At the MACE-MPA-0 (machine-learned potential) level, CeCuOTe (P4/nmm) shows a heat of formation of -1.86 eV/atom. At the DFT-PBEsol level, rhombohedral Ir₃Pd (R3̄m) shows an average DOS within approximately ±0.2 eV of the Fermi level of 1.107 states/eV per atom and an avg. Fermi velocity vF of 4.782 10⁵ m/s. According to HSE12, NiAs-type magnesium selenide (+0.75% biaxial strain in the (0001) plane) has an average volume per atom of 20.5 Å3/atom. According to DFT-PBEsol, cubic MnV₄W (F4̄3m) (remark: without LO-TO splitting) has a highest-frequency Γ mode without LO–TO splitting of 449 cm⁻¹. At the PBEsol+D3 level, cubic Cs₂SrCdCl₆ (Fm3̄m) (remark: doubtful) shows a hole effective mass mh* harmonically averaged over directions of 1.721 m_0. At the PBEsol+SOC level, cubic La₃CSb (Pm3̄m) shows an average DOS within approximately ±0.2 eV of the Fermi level of 0.753 states/eV per atom. At the DD-r2SCANH level, H2SO4 (C2/c) shows a calculated Eg of 11.34 eV. According to DFT-PBEsol, cubic chromium dioxide (Fm3̄m) (on the lattice of WO2) (remark: doubtful: so small a gap may close between the k-points) has a calculated Eg of 0.02 eV. According to DFT-PBEsol, tetragonal scandium monotelluride (P4/nmm) has a ρλ perpendicular to the c-axis of 13.34 10⁻¹⁶ Ω m², a bulk resistivity × MFP, c direction of 41.04 10⁻¹⁶ Ω m² and an energy relative to the NiAs-type phase of 42.53 meV per atom. At the LDA+U level, rhombohedral NaCoF₆ (R3̄) shows a highest spin magnetic moment among all atomic sites of 1.396 μ_B. At the DFT (LDA) level, tetragonal Co₂RuAl₃ (P4/mmm) shows an average DOS within approximately ±0.2 eV of the Fermi level of 0.457 states/eV per atom. According to DFT (r2SCAN), tetragonal Ni₅GeSi (P4/mmm) has an average volume per atom of 11.5 Å3/atom. At the r2SCAN+D3(BJ) level, monoclinic AgNb₃O₈ (C2/c) shows a hole effective mass mh* harmonically averaged over directions of 2.070 m_0. At the PET-MAD-S 1.6 (machine-learned potential) level, monoclinic In₄HgSeTe₂ (P2/m) (at 2 GPa) shows a lowest Γ-point phonon frequency excluding acoustic modes (imaginary reported as negative) of 36.50 cm⁻¹. At the r2SCAN+rVV10 level, tetragonal Cr₂PtAu₅ (I4/mmm) shows an average volume per atom of 16.3 Å3/atom. At the hybrid DFT (HSE06) level, tetragonal Ca₄AuCu (I422) (remark: without LO-TO splitting) shows a highest-frequency Γ mode without LO–TO splitting of 190 cm⁻¹. According to DFT-PBEsol, tetragonal CaPdGa₆ (P4/mmm) has an average volume per atom of 18.5 Å3/atom. According to HISS, rhombohedral LaYSnSe (R3m) has a calculated Eg of 0.00 eV. At the DFT (r2SCAN) level, rhombohedral Y₆WO₁₂ (R3̄) (+1.5% biaxial strain in the (11-20) plane) shows a static dielectric constant ε0 of 24.1. At the optPBE-vdW level, tetragonal SrMg₃La₂ (P4/mmm) shows a calculated Eg of 0.00 eV. According to rVV10, rhombohedral Pt₃STe₃Se₂ (R3) has a heat of formation of -0.35 eV/atom. At the WC level, orthorhombic BiMoN₃ (Cmcm) (-3% biaxial strain in the (001) plane) shows a strain energy of 26.58 meV per atom and an average of the two in-plane principal stresses (tension taken as positive) of -10.60 GPa. At the DFT-PBEsol level, tetragonal ScZnPO (P4/nmm) (remark: without LO-TO splitting) shows a highest-frequency Γ mode without LO–TO splitting of 540 cm⁻¹. According to DFT (r2SCAN), trigonal Nb₂W₃Mo₄ (P3̄m1) (+1% biaxial strain in the (0001) plane, other dimensions held) has an average DOS within approximately ±0.2 eV of the Fermi level of 0.438 states/eV per atom, a strain energy of 5.897 meV per atom and an average of the two in-plane principal stresses (tension taken as positive) of 5.741 GPa.